{"formula": "TiCoPtZn", "sg": "F-43m", "xc": "r2SCAN + spin-orbit coupling", "magnetocrystalline anisotropy (MCA) [meV per magnetic atom]": -0.57}